{"formula": "RbAcSiS4", "sg": "P21/m", "xc": "r²SCAN+rVV10 shifted to the HSE06 gap", "direct optical absorption onset E_onset at 1 μm⁻¹ [eV]": 4.25, "computed absorption onset energy minus bandgap [eV]": 0.31, "direct optical absorption onset E_onset at 10 μm⁻¹ [eV]": 4.90, "direct-transition absorption coefficient α(589 nm) [per μm]": 0.00, "ideal solar cell efficiency for a 0.5 μm thick absorber with direct absorption only [%]": 0.0}
{"formula": "rhombohedral CsAuF₆", "sg": "R3̄, no. 148", "xc": "r²SCAN shifted to the HSE06 gap", "direct optical absorption onset E_onset at 1 μm⁻¹ [eV]": 4.67, "computed absorption onset energy minus bandgap [eV]": 0.07, "direct optical absorption onset E_onset at 10 μm⁻¹ [eV]": 5.88, "direct-transition absorption coefficient α(589 nm) [per μm]": 0.00, "ideal solar cell efficiency for a 0.5 μm thick absorber with direct absorption only [%]": 0.0}
{"formula": "orthorhombic LiAuCm₄O₈", "sg": "Cmmm, no. 65", "xc": "r²SCAN shifted to the HSE06 gap", "direct optical absorption onset E_onset at 1 μm⁻¹ [eV]": 3.21, "computed absorption onset energy minus bandgap [eV]": 0.54, "direct optical absorption onset E_onset at 10 μm⁻¹ [eV]": 5.26, "direct-transition absorption coefficient α(589 nm) [per μm]": 0.00, "ideal solar cell efficiency for a 0.5 μm thick absorber with direct absorption only [%]": 1.5}
{"formula": "monoclinic Cs₆AtBr₅", "sg": "C2/m, no. 12", "xc": "r²SCAN shifted to the HSE06 gap+SOC", "direct optical absorption onset E_onset at 1 μm⁻¹ [eV]": 4.23, "computed absorption onset energy minus bandgap [eV]": 0.10, "direct optical absorption onset E_onset at 10 μm⁻¹ [eV]": 5.40, "direct-transition absorption coefficient α(589 nm) [per μm]": 0.00, "ideal solar cell efficiency for a 0.5 μm thick absorber with direct absorption only [%]": 0.0}
{"formula": "tetragonal Cs₂SrP₄O₁₂", "sg": "I4̄, no. 82", "xc": "r²SCAN shifted to the HSE06 gap", "direct optical absorption onset E_onset at 1 μm⁻¹ [eV]": 8.21, "computed absorption onset energy minus bandgap [eV]": 0.74, "direct optical absorption onset E_onset at 10 μm⁻¹ [eV]": 9.09, "direct-transition absorption coefficient α(589 nm) [per μm]": 0.00, "ideal solar cell efficiency for a 0.5 μm thick absorber with direct absorption only [%]": 0.0}
{"formula": "monoclinic Rb₂ZnPt₂O₆", "sg": "C2/m, no. 12", "xc": "r²SCAN shifted to the HSE06 gap", "direct optical absorption onset E_onset at 1 μm⁻¹ [eV]": 3.70, "computed absorption onset energy minus bandgap [eV]": 0.10, "direct optical absorption onset E_onset at 10 μm⁻¹ [eV]": 4.12, "direct-transition absorption coefficient α(589 nm) [per μm]": 0.00, "ideal solar cell efficiency for a 0.5 μm thick absorber with direct absorption only [%]": 0.5}
{"formula": "trigonal RbLiPuCl₆", "sg": "P3̄1c, no. 163", "xc": "r²SCAN+rVV10 shifted to the HSE06 gap", "direct optical absorption onset E_onset at 1 μm⁻¹ [eV]": 2.94, "computed absorption onset energy minus bandgap [eV]": 0.03, "direct optical absorption onset E_onset at 10 μm⁻¹ [eV]": 4.12, "direct-transition absorption coefficient α(589 nm) [per μm]": 0.00, "ideal solar cell efficiency for a 0.5 μm thick absorber with direct absorption only [%]": 3.7}
{"formula": "triclinic C₉H₁₈N₂O₂", "sg": "P1̄, no. 2", "xc": "r²SCAN+rVV10 shifted to the HSE06 gap", "direct optical absorption onset E_onset at 1 μm⁻¹ [eV]": 5.76, "computed absorption onset energy minus bandgap [eV]": 0.08, "direct optical absorption onset E_onset at 10 μm⁻¹ [eV]": 6.20, "direct-transition absorption coefficient α(589 nm) [per μm]": 0.00, "ideal solar cell efficiency for a 0.5 μm thick absorber with direct absorption only [%]": 0.0}
{"formula": "hexagonal La₃BeAlS₇", "sg": "P6₃, no. 173", "xc": "r²SCAN shifted to the HSE06 gap", "direct optical absorption onset E_onset at 1 μm⁻¹ [eV]": 3.37, "computed absorption onset energy minus bandgap [eV]": 0.36, "direct optical absorption onset E_onset at 10 μm⁻¹ [eV]": 3.81, "direct-transition absorption coefficient α(589 nm) [per μm]": 0.00, "ideal solar cell efficiency for a 0.5 μm thick absorber with direct absorption only [%]": 1.8}
{"formula": "rhombohedral TlBiCu₂Cl₆", "sg": "R3̄, no. 148", "xc": "r²SCAN+rVV10 shifted to the HSE06 gap", "direct optical absorption onset E_onset at 1 μm⁻¹ [eV]": 3.43, "computed absorption onset energy minus bandgap [eV]": 0.10, "direct optical absorption onset E_onset at 10 μm⁻¹ [eV]": 3.55, "direct-transition absorption coefficient α(589 nm) [per μm]": 0.00, "ideal solar cell efficiency for a 0.5 μm thick absorber with direct absorption only [%]": 1.5}
{"formula": "monoclinic C₁₆H₁₃Cl₂N₃S", "sg": "C2/c, no. 15", "xc": "r²SCAN+rVV10 shifted to the HSE06 gap", "direct optical absorption onset E_onset at 1 μm⁻¹ [eV]": 2.79, "computed absorption onset energy minus bandgap [eV]": 0.07, "direct optical absorption onset E_onset at 10 μm⁻¹ [eV]": 3.01, "direct-transition absorption coefficient α(589 nm) [per μm]": 0.00, "ideal solar cell efficiency for a 0.5 μm thick absorber with direct absorption only [%]": 6.6}
{"formula": "CaCd5Cl12", "sg": "C2/m", "xc": "r²SCAN+rVV10 shifted to the HSE06 gap", "direct optical absorption onset E_onset at 1 μm⁻¹ [eV]": 5.25, "computed absorption onset energy minus bandgap [eV]": 0.15, "direct optical absorption onset E_onset at 10 μm⁻¹ [eV]": 5.94, "direct-transition absorption coefficient α(589 nm) [per μm]": 0.00, "ideal solar cell efficiency for a 0.5 μm thick absorber with direct absorption only [%]": 0.0}
{"formula": "orthorhombic La₂NiO₄", "sg": "Cmce, no. 64", "xc": "r²SCAN+U shifted to the HSE06 gap", "direct optical absorption onset E_onset at 1 μm⁻¹ [eV]": 4.38, "computed absorption onset energy minus bandgap [eV]": 0.96, "direct optical absorption onset E_onset at 10 μm⁻¹ [eV]": 5.15, "direct-transition absorption coefficient α(589 nm) [per μm]": 0.00, "ideal solar cell efficiency for a 0.5 μm thick absorber with direct absorption only [%]": 0.0}
{"formula": "RaHgBr4", "sg": "I41/amd", "xc": "r²SCAN+rVV10 shifted to the HSE06 gap", "direct optical absorption onset E_onset at 1 μm⁻¹ [eV]": 3.49, "computed absorption onset energy minus bandgap [eV]": 0.03, "direct optical absorption onset E_onset at 10 μm⁻¹ [eV]": 3.83, "direct-transition absorption coefficient α(589 nm) [per μm]": 0.00, "ideal solar cell efficiency for a 0.5 μm thick absorber with direct absorption only [%]": 1.3}
{"formula": "K6GeBr8", "sg": "R-3", "xc": "r²SCAN+rVV10 shifted to the HSE06 gap", "direct optical absorption onset E_onset at 1 μm⁻¹ [eV]": 4.59, "computed absorption onset energy minus bandgap [eV]": 0.08, "direct optical absorption onset E_onset at 10 μm⁻¹ [eV]": 4.59, "direct-transition absorption coefficient α(589 nm) [per μm]": 0.00, "ideal solar cell efficiency for a 0.5 μm thick absorber with direct absorption only [%]": 0.0}
{"formula": "monoclinic Rb₂CaBe₂S₄", "sg": "C2/m, no. 12", "xc": "r²SCAN shifted to the HSE06 gap", "direct optical absorption onset E_onset at 1 μm⁻¹ [eV]": 4.36, "computed absorption onset energy minus bandgap [eV]": 0.42, "direct optical absorption onset E_onset at 10 μm⁻¹ [eV]": 5.09, "direct-transition absorption coefficient α(589 nm) [per μm]": 0.00, "ideal solar cell efficiency for a 0.5 μm thick absorber with direct absorption only [%]": 0.0}